Relaxed structures from a DFT study of AlH3(N(CH3)3) adsorbed on Ir(111) precovered with 3.1 acac per nm²

They can include metastable forms and reference structures, such as a clean host or a free molecule. Learned potentials proposed many of the starting structures, and made any amorphous part.

A slab (AlC28H47Ir150NO10), relaxed in rev-vdW-DF2 with the first 100 atoms held:
237
Lattice="13.643 0 0 -6.8215 11.8152 0 0 0 30" pbc="T T F"
Ir 1.364 0.788 6
Ir 4.093 0.788 6
Ir 6.821 0.788 6
Ir 9.55 0.788 6
Ir 12.279 0.788 6
Ir 0 3.151 6
Ir 2.729 3.151 6
Ir 5.457 3.151 6
Ir 8.186 3.151 6
Ir 10.914 3.151 6
Ir -1.364 5.514 6
Ir 1.364 5.514 6
Ir 4.093 5.514 6
Ir 6.822 5.514 6
Ir 9.55 5.514 6
Ir -2.729 7.877 6
Ir 0 7.877 6
Ir 2.729 7.877 6
Ir 5.457 7.877 6
Ir 8.186 7.877 6
Ir -4.093 10.24 6
Ir -1.364 10.24 6
Ir 1.364 10.24 6
Ir 4.093 10.24 6
Ir 6.822 10.24 6
Ir 0 0 8.228
Ir 2.729 0 8.228
Ir 5.457 0 8.228
Ir 8.186 0 8.228
Ir 10.914 0 8.228
Ir -1.364 2.363 8.228
Ir 1.364 2.363 8.228
Ir 4.093 2.363 8.228
Ir 6.822 2.363 8.228
Ir 9.55 2.363 8.228
Ir -2.729 4.726 8.228
Ir 0 4.726 8.228
Ir 2.729 4.726 8.228
Ir 5.457 4.726 8.228
Ir 8.186 4.726 8.228
Ir -4.093 7.089 8.228
Ir -1.364 7.089 8.228
Ir 1.364 7.089 8.228
Ir 4.093 7.089 8.228
Ir 6.821 7.089 8.228
Ir -5.457 9.452 8.228
Ir -2.729 9.452 8.228
Ir 0 9.452 8.228
Ir 2.729 9.452 8.228
Ir 5.457 9.452 8.228
Ir 0 1.575 10.456
Ir 2.729 1.575 10.456
Ir 5.457 1.575 10.456
Ir 8.186 1.575 10.456
Ir 10.914 1.575 10.456
Ir -1.364 3.938 10.456
Ir 1.364 3.938 10.456
Ir 4.093 3.938 10.456
Ir 6.822 3.938 10.456
Ir 9.55 3.938 10.456
Ir -2.729 6.301 10.456
Ir 0 6.301 10.456
Ir 2.729 6.301 10.456
Ir 5.457 6.301 10.456
Ir 8.186 6.301 10.456
Ir -4.093 8.665 10.456
Ir -1.364 8.665 10.456
Ir 1.364 8.665 10.456
Ir 4.093 8.665 10.456
Ir 6.821 8.665 10.456
Ir -5.457 11.027 10.456
Ir -2.729 11.027 10.456
Ir 0 11.027 10.456
Ir 2.729 11.027 10.456
Ir 5.457 11.027 10.456
Ir 1.364 0.788 12.684
Ir 4.093 0.788 12.684
Ir 6.821 0.788 12.684
Ir 9.55 0.788 12.684
Ir 12.279 0.788 12.684
Ir 0 3.151 12.684
Ir 2.729 3.151 12.684
Ir 5.457 3.151 12.684
Ir 8.186 3.151 12.684
Ir 10.914 3.151 12.684
Ir -1.364 5.514 12.684
Ir 1.364 5.514 12.684
Ir 4.093 5.514 12.684
Ir 6.822 5.514 12.684
Ir 9.55 5.514 12.684
Ir -2.729 7.877 12.684
Ir 0 7.877 12.684
Ir 2.729 7.877 12.684
Ir 5.457 7.877 12.684
Ir 8.186 7.877 12.684
Ir -4.093 10.24 12.684
Ir -1.364 10.24 12.684
Ir 1.364 10.24 12.684
Ir 4.093 10.24 12.684
Ir 6.822 10.24 12.684
Ir 2.746 0.006 14.945
Ir 8.193 0.011 14.936
Ir 1.36 2.36 14.892
Ir 4.11 2.357 14.933
Ir 6.829 2.355 14.939
Ir 9.546 2.364 14.889
Ir 12.257 2.369 14.925
Ir -0.022 4.703 14.908
Ir 2.719 4.708 14.897
Ir 5.465 4.729 14.908
Ir 8.177 4.735 14.917
Ir -2.733 4.754 14.918
Ir -4.096 7.102 14.904
Ir -1.383 7.098 14.92
Ir 1.364 7.088 14.898
Ir 4.099 7.081 14.914
Ir 6.83 7.082 14.947
Ir 0.006 9.447 14.92
Ir 2.735 9.448 14.876
Ir 5.469 9.44 14.933
Ir -5.455 9.487 14.929
Ir -2.706 9.468 14.917
Ir -1.342 11.811 14.901
Ir 4.095 11.809 14.902
Ir 6.816 11.807 14.923
Ir 10.924 1.508 17.078
Ir -0.016 1.58 17.067
Ir 2.765 1.603 17.104
Ir 5.478 1.556 17.093
Ir 4.033 3.94 17.121
Ir 9.574 3.933 17.069
Ir -1.384 3.982 17.109
Ir -0.011 6.258 17.056
Ir 2.674 6.26 17.051
Ir 8.201 6.259 17.11
Ir -1.371 8.645 17.103
Ir 1.348 8.606 17.06
Ir -4.102 8.717 17.07
Ir 6.828 8.681 17.119
Ir 0.027 11 17.112
Ir 2.74 10.999 17.087
Ir 5.458 10.994 17.1
Ir -5.444 11.072 17.116
Ir 8.266 1.58 17.224
Ir 1.324 3.902 17.227
Ir 6.885 3.89 17.159
Ir 5.435 6.389 17.182
Ir 4.014 8.635 17.163
Ir -2.682 11.059 17.215
Ir -2.785 6.373 17.251
H 7.008 3.709 18.806
H 3.868 3.804 18.772
H 5.558 6.604 18.831
Al 5.446 4.729 18.957
O 1.793 8.499 19.033
O 5.308 1.174 19.059
O 10.523 1.402 19.104
C 0.263 1.746 19.114
O 2.579 2.067 19.109
C 1.396 2.799 19.145
C 9.601 3.515 19.109
O 8.626 6.238 19.122
C -4.138 8.416 19.111
C 3.1 8.962 19.09
C 3.025 10.509 19.124
C 9.248 2.022 19.151
O -1.649 3.929 19.218
C -3.793 6.908 19.178
O -1.126 8.599 19.2
O 7.087 8.671 19.236
C -0.452 10.886 19.173
O 5.342 11.088 19.211
O -5.56 11.337 19.24
C -1.825 11.64 19.158
H -0.647 2.091 19.62
H 8.869 4.173 19.597
H -3.358 8.996 19.61
H 2.12 10.771 19.686
C 0.758 0.519 19.8
C 10.919 3.661 19.796
C 8.201 8.617 19.801
C -0.547 9.561 19.774
C 4.212 11.071 19.774
H 0.228 11.512 19.759
H 3.679 7.185 20.035
H 2.159 4.556 20.145
H 7.378 1.864 20.213
H -1.989 6.119 20.18
C 3.808 8.255 20.221
H 3.285 0.301 20.335
C 1.365 3.808 20.286
H 0.404 4.337 20.301
H 4.882 8.492 20.256
C 8.432 1.598 20.359
C -2.966 6.551 20.426
C -2.659 11.47 20.416
H 8.478 0.514 20.504
H -2.97 10.434 20.593
H 5.524 2.429 20.721
N 5.488 4.553 20.991
H 7.302 5.669 21.045
H 10.106 5.846 21.046
H -2.769 7.449 21.03
H 3.939 3.1 21.091
H 7.504 3.899 21.059
H 3.33 8.498 21.192
C -0.103 9.322 21.19
C 0.742 0.509 21.309
H 8.805 2.06 21.292
C 5.006 3.18 21.332
H 1.515 3.299 21.26
C 11.024 3.475 21.293
C 8.195 8.689 21.304
C 4.221 11.317 21.262
H -2.054 11.799 21.286
C 6.899 4.726 21.442
H 3.621 5.496 21.387
H -0.005 8.246 21.378
H 0.858 9.82 21.381
H 11.61 0.411 21.491
H 11.129 2.398 21.492
H 5.061 6.542 21.59
H -4.785 9.499 21.644
H 1.749 0.787 21.665
H 0.029 1.241 21.708
H -1.732 3.994 21.679
C 4.659 5.534 21.737
H 8.595 7.751 21.72
H 7.176 8.857 21.68
H -6.31 11.322 21.69
H 3.209 11.401 21.675
H 10.126 3.825 21.819
H 4.73 10.472 21.754
H -0.845 9.753 21.885
H 5.174 2.998 22.407
H 6.93 4.72 22.544
H 4.69 5.278 22.809

A slab (AlC28H47Ir150NO10), relaxed in rev-vdW-DF2 with the first 100 atoms held:
237
Lattice="13.643 0 0 -6.8215 11.8152 0 0 0 30" pbc="T T F"
Ir 1.364 0.788 6
Ir 4.093 0.788 6
Ir 6.821 0.788 6
Ir 9.55 0.788 6
Ir 12.279 0.788 6
Ir 0 3.151 6
Ir 2.729 3.151 6
Ir 5.457 3.151 6
Ir 8.186 3.151 6
Ir 10.914 3.151 6
Ir -1.364 5.514 6
Ir 1.364 5.514 6
Ir 4.093 5.514 6
Ir 6.822 5.514 6
Ir 9.55 5.514 6
Ir -2.729 7.877 6
Ir 0 7.877 6
Ir 2.729 7.877 6
Ir 5.457 7.877 6
Ir 8.186 7.877 6
Ir -4.093 10.24 6
Ir -1.364 10.24 6
Ir 1.364 10.24 6
Ir 4.093 10.24 6
Ir 6.822 10.24 6
Ir 0 0 8.228
Ir 2.729 0 8.228
Ir 5.457 0 8.228
Ir 8.186 0 8.228
Ir 10.914 0 8.228
Ir -1.364 2.363 8.228
Ir 1.364 2.363 8.228
Ir 4.093 2.363 8.228
Ir 6.822 2.363 8.228
Ir 9.55 2.363 8.228
Ir -2.729 4.726 8.228
Ir 0 4.726 8.228
Ir 2.729 4.726 8.228
Ir 5.457 4.726 8.228
Ir 8.186 4.726 8.228
Ir -4.093 7.089 8.228
Ir -1.364 7.089 8.228
Ir 1.364 7.089 8.228
Ir 4.093 7.089 8.228
Ir 6.821 7.089 8.228
Ir -5.457 9.452 8.228
Ir -2.729 9.452 8.228
Ir 0 9.452 8.228
Ir 2.729 9.452 8.228
Ir 5.457 9.452 8.228
Ir 0 1.575 10.456
Ir 2.729 1.575 10.456
Ir 5.457 1.575 10.456
Ir 8.186 1.575 10.456
Ir 10.914 1.575 10.456
Ir -1.364 3.938 10.456
Ir 1.364 3.938 10.456
Ir 4.093 3.938 10.456
Ir 6.822 3.938 10.456
Ir 9.55 3.938 10.456
Ir -2.729 6.301 10.456
Ir 0 6.301 10.456
Ir 2.729 6.301 10.456
Ir 5.457 6.301 10.456
Ir 8.186 6.301 10.456
Ir -4.093 8.665 10.456
Ir -1.364 8.665 10.456
Ir 1.364 8.665 10.456
Ir 4.093 8.665 10.456
Ir 6.821 8.665 10.456
Ir -5.457 11.027 10.456
Ir -2.729 11.027 10.456
Ir 0 11.027 10.456
Ir 2.729 11.027 10.456
Ir 5.457 11.027 10.456
Ir 1.364 0.788 12.684
Ir 4.093 0.788 12.684
Ir 6.821 0.788 12.684
Ir 9.55 0.788 12.684
Ir 12.279 0.788 12.684
Ir 0 3.151 12.684
Ir 2.729 3.151 12.684
Ir 5.457 3.151 12.684
Ir 8.186 3.151 12.684
Ir 10.914 3.151 12.684
Ir -1.364 5.514 12.684
Ir 1.364 5.514 12.684
Ir 4.093 5.514 12.684
Ir 6.822 5.514 12.684
Ir 9.55 5.514 12.684
Ir -2.729 7.877 12.684
Ir 0 7.877 12.684
Ir 2.729 7.877 12.684
Ir 5.457 7.877 12.684
Ir 8.186 7.877 12.684
Ir -4.093 10.24 12.684
Ir -1.364 10.24 12.684
Ir 1.364 10.24 12.684
Ir 4.093 10.24 12.684
Ir 6.822 10.24 12.684
Ir 2.727 0.012 14.937
Ir 8.17 -0.001 14.879
Ir 10.917 0.01 14.9
Ir -1.371 2.387 14.923
Ir 1.367 2.363 14.903
Ir 4.101 2.37 14.933
Ir 6.808 2.368 14.884
Ir 9.558 2.38 14.905
Ir -2.729 4.729 14.912
Ir 0.003 4.731 14.949
Ir 2.714 4.719 14.928
Ir 5.475 4.729 14.923
Ir 8.187 4.737 14.949
Ir -1.356 7.103 14.933
Ir 1.358 7.085 14.905
Ir 4.066 7.071 14.928
Ir 6.818 7.077 14.931
Ir 9.536 7.085 14.886
Ir 2.727 9.444 14.888
Ir 5.438 9.421 14.927
Ir -2.728 9.458 14.89
Ir -0.024 9.453 14.904
Ir 8.166 9.466 14.914
Ir -1.366 11.813 14.889
Ir 6.82 11.803 14.899
Ir 8.201 1.559 17.022
Ir -4.08 8.671 17.014
Ir 2.716 11.052 17.033
Ir -0.02 1.528 17.072
Ir 10.932 1.539 17.111
Ir 2.791 1.588 17.084
Ir 5.503 1.589 17.074
Ir -1.35 3.969 17.134
Ir 4.107 3.959 17.123
Ir 2.696 6.24 17.094
Ir -2.726 6.314 17.054
Ir 5.443 6.358 17.146
Ir -1.375 8.656 17.137
Ir 1.354 8.713 17.066
Ir 4.062 8.684 17.113
Ir -5.465 11.031 17.116
Ir -2.721 11.007 17.101
Ir 5.423 10.993 17.06
Ir 6.89 3.906 17.17
Ir 9.585 3.937 17.192
Ir 0.034 6.337 17.23
Ir 8.233 6.366 17.248
Ir 6.842 8.676 17.169
Ir 0.008 11.055 17.182
Ir 1.353 3.831 17.25
H 7.078 3.478 18.747
H 4.062 4.074 18.739
H 5.109 6.65 18.718
O 5.976 1.228 19.027
C 0.257 1.643 19.122
O 2.62 1.915 19.066
O 2.246 6.166 19.086
C 1.04 6.84 19.149
C 1.335 8.36 19.109
C -2.208 11.109 19.15
C -0.747 11.672 19.11
O 10.66 1.426 19.224
C 1.447 2.642 19.186
Al 6.037 5.029 19.182
C 7.383 8.372 19.205
O 3.727 8.628 19.206
O -5.531 11.278 19.25
C 9.755 3.677 19.311
O -1.51 4.084 19.258
C 7.99 6.966 19.343
O -1.681 8.79 19.284
H 8.244 9.074 19.259
H -0.621 2.066 19.629
H -3.659 7.782 19.606
H 0.515 8.879 19.605
H 3.966 0.021 19.666
C 0.691 0.41 19.809
C 9.875 2.254 19.767
C 2.618 8.637 19.783
C -2.22 9.816 19.794
H 8.92 4.151 19.851
C 11.047 4.154 19.891
H 9.876 6.059 19.895
O 7.2 6.044 20.034
C 9.345 7.003 20.03
O 5.775 9.924 20.108
H 1.184 11.487 20.069
H -0.157 5.426 20.238
H 3.976 2.955 20.274
H 2.012 4.407 20.312
C 0.184 6.454 20.338
C 6.514 8.963 20.286
C 0.127 11.31 20.303
H -0.689 7.117 20.387
C 1.456 3.476 20.454
H 3.594 5.543 20.633
H 0.009 10.264 20.603
H 0.433 3.721 20.756
H 8.098 1.865 20.86
H 5.498 2.306 20.866
C 9.186 1.837 21.031
N 5.355 4.405 21.045
C 4.727 3.059 21.064
H 9.208 7.177 21.116
H -3.882 9.858 21.117
H 6.657 0.121 21.168
C -2.791 9.704 21.18
C 0.462 0.318 21.288
H 9.481 0.817 21.31
H 1.927 2.89 21.262
H 0.766 6.55 21.277
C 2.66 8.848 21.273
H 13.039 0.077 21.436
C -2.506 4.526 21.352
C 4.358 5.449 21.418
H -1.93 5.453 21.476
H 4.875 6.411 21.523
H -2.584 8.726 21.63
H 1.791 9.422 21.62
H 3.596 9.351 21.552
C 6.732 8.479 21.715
H -5.758 11.334 21.738
H 0.669 1.278 21.779
H 7.183 3.647 21.8
H 10.146 4.658 21.801
H 6.871 7.394 21.764
H 2.615 7.862 21.768
H -2.391 10.513 21.811
H 9.413 2.528 21.857
H -1.965 3.73 21.895
H 4.265 2.89 22.053
C 6.425 4.387 22.08
H 7.658 8.944 22.097
H 6.898 5.368 22.153
H 5.899 8.81 22.35
H 3.878 5.179 22.375
H 5.977 4.098 23.047

A slab (AlC28H47Ir150NO10), relaxed in rev-vdW-DF2 with the first 100 atoms held:
237
Lattice="13.643 0 0 -6.8215 11.8152 0 0 0 30" pbc="T T F"
Ir 1.364 0.788 6
Ir 4.093 0.788 6
Ir 6.821 0.788 6
Ir 9.55 0.788 6
Ir 12.279 0.788 6
Ir 0 3.151 6
Ir 2.729 3.151 6
Ir 5.457 3.151 6
Ir 8.186 3.151 6
Ir 10.914 3.151 6
Ir -1.364 5.514 6
Ir 1.364 5.514 6
Ir 4.093 5.514 6
Ir 6.822 5.514 6
Ir 9.55 5.514 6
Ir -2.729 7.877 6
Ir 0 7.877 6
Ir 2.729 7.877 6
Ir 5.457 7.877 6
Ir 8.186 7.877 6
Ir -4.093 10.24 6
Ir -1.364 10.24 6
Ir 1.364 10.24 6
Ir 4.093 10.24 6
Ir 6.822 10.24 6
Ir 0 0 8.228
Ir 2.729 0 8.228
Ir 5.457 0 8.228
Ir 8.186 0 8.228
Ir 10.914 0 8.228
Ir -1.364 2.363 8.228
Ir 1.364 2.363 8.228
Ir 4.093 2.363 8.228
Ir 6.822 2.363 8.228
Ir 9.55 2.363 8.228
Ir -2.729 4.726 8.228
Ir 0 4.726 8.228
Ir 2.729 4.726 8.228
Ir 5.457 4.726 8.228
Ir 8.186 4.726 8.228
Ir -4.093 7.089 8.228
Ir -1.364 7.089 8.228
Ir 1.364 7.089 8.228
Ir 4.093 7.089 8.228
Ir 6.821 7.089 8.228
Ir -5.457 9.452 8.228
Ir -2.729 9.452 8.228
Ir 0 9.452 8.228
Ir 2.729 9.452 8.228
Ir 5.457 9.452 8.228
Ir 0 1.575 10.456
Ir 2.729 1.575 10.456
Ir 5.457 1.575 10.456
Ir 8.186 1.575 10.456
Ir 10.914 1.575 10.456
Ir -1.364 3.938 10.456
Ir 1.364 3.938 10.456
Ir 4.093 3.938 10.456
Ir 6.822 3.938 10.456
Ir 9.55 3.938 10.456
Ir -2.729 6.301 10.456
Ir 0 6.301 10.456
Ir 2.729 6.301 10.456
Ir 5.457 6.301 10.456
Ir 8.186 6.301 10.456
Ir -4.093 8.665 10.456
Ir -1.364 8.665 10.456
Ir 1.364 8.665 10.456
Ir 4.093 8.665 10.456
Ir 6.821 8.665 10.456
Ir -5.457 11.027 10.456
Ir -2.729 11.027 10.456
Ir 0 11.027 10.456
Ir 2.729 11.027 10.456
Ir 5.457 11.027 10.456
Ir 1.364 0.788 12.684
Ir 4.093 0.788 12.684
Ir 6.821 0.788 12.684
Ir 9.55 0.788 12.684
Ir 12.279 0.788 12.684
Ir 0 3.151 12.684
Ir 2.729 3.151 12.684
Ir 5.457 3.151 12.684
Ir 8.186 3.151 12.684
Ir 10.914 3.151 12.684
Ir -1.364 5.514 12.684
Ir 1.364 5.514 12.684
Ir 4.093 5.514 12.684
Ir 6.822 5.514 12.684
Ir 9.55 5.514 12.684
Ir -2.729 7.877 12.684
Ir 0 7.877 12.684
Ir 2.729 7.877 12.684
Ir 5.457 7.877 12.684
Ir 8.186 7.877 12.684
Ir -4.093 10.24 12.684
Ir -1.364 10.24 12.684
Ir 1.364 10.24 12.684
Ir 4.093 10.24 12.684
Ir 6.822 10.24 12.684
Ir 8.19 0.012 14.94
Ir 1.365 2.356 14.89
Ir 4.111 2.354 14.935
Ir 6.828 2.355 14.941
Ir 9.544 2.363 14.888
Ir 12.26 2.366 14.921
Ir -0.013 4.699 14.901
Ir 2.722 4.708 14.896
Ir 5.464 4.731 14.909
Ir 8.169 4.733 14.916
Ir 10.909 4.733 14.888
Ir -1.367 7.109 14.896
Ir 1.371 7.091 14.892
Ir 4.1 7.084 14.913
Ir 6.826 7.09 14.936
Ir 9.538 7.108 14.902
Ir 5.458 9.449 14.925
Ir -2.723 9.469 14.938
Ir 0.006 9.45 14.918
Ir 2.732 9.452 14.876
Ir -1.345 11.811 14.905
Ir 4.092 11.812 14.902
Ir 6.818 11.804 14.925
Ir 2.746 0.001 14.953
Ir -5.447 9.479 14.952
Ir -2.709 6.315 17.032
Ir 0.002 6.259 17.047
Ir 2.686 6.263 17.048
Ir 10.925 1.52 17.079
Ir -0.011 1.578 17.061
Ir 2.763 1.601 17.111
Ir 5.479 1.556 17.095
Ir 4.033 3.94 17.12
Ir -1.381 3.972 17.103
Ir 9.572 3.963 17.079
Ir 8.21 6.293 17.108
Ir -1.382 8.632 17.111
Ir 1.342 8.606 17.059
Ir 6.808 8.68 17.113
Ir 0.022 10.996 17.114
Ir 2.736 11.006 17.089
Ir 5.452 11.003 17.099
Ir -5.442 11.069 17.126
Ir 8.269 1.593 17.223
Ir 1.328 3.904 17.215
Ir 6.886 3.901 17.166
Ir 5.439 6.389 17.184
Ir 4.006 8.639 17.169
Ir -4.112 8.674 17.17
Ir -2.687 11.056 17.234
H 6.998 3.717 18.816
H 3.863 3.8 18.77
H 5.543 6.598 18.839
Al 5.436 4.729 18.96
O 1.773 8.516 19.032
O 5.316 1.176 19.061
O 10.528 1.43 19.108
C 0.252 1.789 19.101
O 2.57 2.085 19.117
C 1.393 2.835 19.134
C 9.584 3.55 19.116
C 3.084 8.974 19.095
C 3.014 10.522 19.128
C 9.258 2.045 19.152
O -1.674 4.003 19.232
O -1.154 8.6 19.214
O 6.875 8.756 19.242
C -0.454 10.882 19.177
O 5.329 11.11 19.212
C -1.823 11.645 19.169
O 8.604 6.314 19.293
C -4.36 8.608 19.279
O -5.582 11.382 19.278
H -0.662 2.144 19.594
H 8.828 4.161 19.624
C 9.483 7.181 19.617
H 2.109 10.786 19.689
C 0.747 0.583 19.815
C 10.889 3.746 19.808
H -3.593 9.21 19.768
C -0.558 9.558 19.779
C 4.199 11.093 19.773
H 0.234 11.502 19.76
C 7.946 8.882 19.867
H 2.139 4.618 20.098
H -2.238 6.331 20.11
H 3.637 7.194 20.051
H 7.386 1.903 20.214
C 3.77 8.265 20.238
H 3.272 0.274 20.349
C 1.362 3.858 20.263
H 0.393 4.372 20.284
H 4.843 8.496 20.29
C 8.436 1.619 20.356
C -2.634 11.501 20.448
H 8.463 0.533 20.486
C -3.099 6.795 20.615
H 5.517 2.421 20.73
H -2.879 10.461 20.698
H 3.909 3.071 21.024
N 5.446 4.542 21.004
H 7.472 3.917 21.09
H 1.536 3.368 21.243
H 7.232 5.682 21.171
H -2.724 7.67 21.161
H 3.276 8.512 21.2
C -0.101 9.32 21.193
H 4.788 0.094 21.286
C 0.735 0.64 21.325
H 8.819 2.063 21.295
C 4.962 3.163 21.318
C 10.979 3.6 21.309
H 10.114 6.072 21.321
C 4.206 11.362 21.259
H 3.565 5.469 21.364
H -0.003 8.243 21.381
C 7.863 9.031 21.363
H 0.863 9.814 21.373
H 11.622 0.442 21.477
H 11.106 2.528 21.529
C 6.84 4.71 21.5
H 4.992 6.524 21.606
H 1.767 0.81 21.675
H 0.109 1.466 21.684
H -1.792 4.143 21.698
C 4.594 5.513 21.738
H 6.863 9.367 21.665
H -5.01 9.721 21.735
H 3.195 11.482 21.663
H 10.065 3.935 21.817
H 8.055 8.046 21.827
H 4.68 10.506 21.768
H -6.438 11.513 21.755
H -0.833 9.755 21.897
H 5.081 2.98 22.4
H 6.843 4.646 22.602
H 4.601 5.249 22.809

A slab (AlC28H47Ir150NO10), relaxed in rev-vdW-DF2 with the first 100 atoms held:
237
Lattice="13.643 0 0 -6.8215 11.8152 0 0 0 30" pbc="T T F"
Ir 1.364 0.788 6
Ir 4.093 0.788 6
Ir 6.821 0.788 6
Ir 9.55 0.788 6
Ir 12.279 0.788 6
Ir 0 3.151 6
Ir 2.729 3.151 6
Ir 5.457 3.151 6
Ir 8.186 3.151 6
Ir 10.914 3.151 6
Ir -1.364 5.514 6
Ir 1.364 5.514 6
Ir 4.093 5.514 6
Ir 6.822 5.514 6
Ir 9.55 5.514 6
Ir -2.729 7.877 6
Ir 0 7.877 6
Ir 2.729 7.877 6
Ir 5.457 7.877 6
Ir 8.186 7.877 6
Ir -4.093 10.24 6
Ir -1.364 10.24 6
Ir 1.364 10.24 6
Ir 4.093 10.24 6
Ir 6.822 10.24 6
Ir 0 0 8.228
Ir 2.729 0 8.228
Ir 5.457 0 8.228
Ir 8.186 0 8.228
Ir 10.914 0 8.228
Ir -1.364 2.363 8.228
Ir 1.364 2.363 8.228
Ir 4.093 2.363 8.228
Ir 6.822 2.363 8.228
Ir 9.55 2.363 8.228
Ir -2.729 4.726 8.228
Ir 0 4.726 8.228
Ir 2.729 4.726 8.228
Ir 5.457 4.726 8.228
Ir 8.186 4.726 8.228
Ir -4.093 7.089 8.228
Ir -1.364 7.089 8.228
Ir 1.364 7.089 8.228
Ir 4.093 7.089 8.228
Ir 6.821 7.089 8.228
Ir -5.457 9.452 8.228
Ir -2.729 9.452 8.228
Ir 0 9.452 8.228
Ir 2.729 9.452 8.228
Ir 5.457 9.452 8.228
Ir 0 1.575 10.456
Ir 2.729 1.575 10.456
Ir 5.457 1.575 10.456
Ir 8.186 1.575 10.456
Ir 10.914 1.575 10.456
Ir -1.364 3.938 10.456
Ir 1.364 3.938 10.456
Ir 4.093 3.938 10.456
Ir 6.822 3.938 10.456
Ir 9.55 3.938 10.456
Ir -2.729 6.301 10.456
Ir 0 6.301 10.456
Ir 2.729 6.301 10.456
Ir 5.457 6.301 10.456
Ir 8.186 6.301 10.456
Ir -4.093 8.665 10.456
Ir -1.364 8.665 10.456
Ir 1.364 8.665 10.456
Ir 4.093 8.665 10.456
Ir 6.821 8.665 10.456
Ir -5.457 11.027 10.456
Ir -2.729 11.027 10.456
Ir 0 11.027 10.456
Ir 2.729 11.027 10.456
Ir 5.457 11.027 10.456
Ir 1.364 0.788 12.684
Ir 4.093 0.788 12.684
Ir 6.821 0.788 12.684
Ir 9.55 0.788 12.684
Ir 12.279 0.788 12.684
Ir 0 3.151 12.684
Ir 2.729 3.151 12.684
Ir 5.457 3.151 12.684
Ir 8.186 3.151 12.684
Ir 10.914 3.151 12.684
Ir -1.364 5.514 12.684
Ir 1.364 5.514 12.684
Ir 4.093 5.514 12.684
Ir 6.822 5.514 12.684
Ir 9.55 5.514 12.684
Ir -2.729 7.877 12.684
Ir 0 7.877 12.684
Ir 2.729 7.877 12.684
Ir 5.457 7.877 12.684
Ir 8.186 7.877 12.684
Ir -4.093 10.24 12.684
Ir -1.364 10.24 12.684
Ir 1.364 10.24 12.684
Ir 4.093 10.24 12.684
Ir 6.822 10.24 12.684
Ir 2.724 0.011 14.934
Ir 8.17 0.007 14.898
Ir 10.916 0.013 14.892
Ir -1.372 2.386 14.918
Ir 1.362 2.36 14.91
Ir 4.105 2.372 14.929
Ir 6.821 2.356 14.916
Ir 9.559 2.381 14.895
Ir -2.72 4.724 14.904
Ir 2.716 4.717 14.931
Ir 5.476 4.726 14.915
Ir 8.19 4.735 14.948
Ir -1.354 7.099 14.931
Ir 1.359 7.085 14.905
Ir 4.066 7.071 14.929
Ir 6.82 7.079 14.931
Ir 9.537 7.085 14.883
Ir 2.724 9.448 14.891
Ir 5.436 9.426 14.935
Ir -2.727 9.454 14.885
Ir -0.023 9.456 14.91
Ir 8.161 9.467 14.912
Ir -1.366 11.812 14.893
Ir 6.814 11.806 14.9
Ir 0.007 4.731 14.953
Ir -4.085 8.667 17.01
Ir 2.727 11.025 17.023
Ir -0.04 1.529 17.089
Ir 8.207 1.54 17.055
Ir 2.793 1.583 17.075
Ir 5.492 1.576 17.076
Ir -1.343 3.961 17.128
Ir 4.113 3.96 17.128
Ir 2.695 6.241 17.1
Ir -2.726 6.307 17.055
Ir 5.444 6.357 17.132
Ir -1.377 8.645 17.132
Ir 1.354 8.71 17.075
Ir 4.065 8.679 17.119
Ir -5.472 11.029 17.111
Ir -2.732 10.992 17.09
Ir 5.412 11.014 17.07
Ir 10.9 1.548 17.19
Ir 1.366 3.829 17.242
Ir 6.893 3.91 17.156
Ir 9.601 3.977 17.16
Ir 0.037 6.337 17.23
Ir 8.221 6.36 17.24
Ir 6.845 8.68 17.178
Ir -0.014 11.04 17.199
H 7.099 3.509 18.734
H 5.102 6.645 18.697
H 4.097 4.07 18.756
O 5.81 1.21 19.024
O 8.678 1.419 19.011
C 0.318 1.651 19.128
C 9.978 1.845 19.116
O 2.67 1.919 19.055
O 2.25 6.17 19.096
C 1.339 8.361 19.122
C -2.275 11.046 19.145
C -0.834 11.67 19.137
C 1.5 2.652 19.18
C 9.89 3.428 19.204
O -1.456 4.022 19.242
Al 5.98 4.982 19.174
C 1.042 6.841 19.163
C 7.432 8.361 19.208
O 3.736 8.635 19.214
O -5.502 11.27 19.235
C 7.958 6.926 19.344
O -1.697 8.739 19.265
H 8.328 9.022 19.259
H -3.566 7.443 19.606
H 0.526 8.893 19.62
H -0.53 2.089 19.661
H -2.947 11.751 19.662
C 0.77 0.421 19.812
H 8.995 3.659 19.803
C 2.628 8.637 19.793
C -2.259 9.749 19.782
C 11.087 3.925 19.854
H 9.631 5.782 20.027
O 7.091 6.065 20.008
H 10.673 0.031 20.053
C 9.298 6.821 20.062
O 5.825 9.914 20.12
H -0.212 5.434 20.219
H 1.03 11.71 20.235
C 10.622 1.106 20.282
H 3.976 2.915 20.337
H 2.092 4.416 20.29
C 0.175 6.444 20.345
C 6.577 8.963 20.298
C 1.515 3.498 20.439
H -0.672 7.135 20.424
C -0.001 11.369 20.378
H 11.637 1.452 20.504
H -0.017 10.303 20.636
H 0.496 3.773 20.723
H 3.667 5.503 20.838
H 5.493 2.22 20.881
C 4.752 2.994 21.103
N 5.424 4.316 21.06
H 9.173 7.102 21.126
H -3.925 9.725 21.096
H 6.386 0.109 21.233
H 10.001 1.25 21.189
C -2.83 9.607 21.163
C 0.622 0.331 21.303
H 1.961 2.912 21.261
C 11.129 4.208 21.335
H 0.767 6.485 21.281
C 2.659 8.868 21.278
H -2.224 5.256 21.507
C 4.499 5.379 21.547
H 6.471 11.662 21.5
H 7.292 3.469 21.583
H 5.047 6.325 21.62
H -2.596 8.63 21.603
H 3.665 9.174 21.591
H 1.926 9.64 21.557
C 6.812 8.494 21.729
H -5.412 11.514 21.735
H 0.624 1.321 21.774
H -1.744 3.576 21.807
H 10.16 4.018 21.812
H 6.954 7.41 21.792
H 2.364 7.941 21.798
H -2.458 10.421 21.805
C 6.594 4.22 21.98
H 7.102 5.184 22.047
H 4.32 2.841 22.109
H 7.736 8.971 22.098
H 5.982 8.827 22.366
H 4.1 5.1 22.539
H 6.238 3.893 22.972
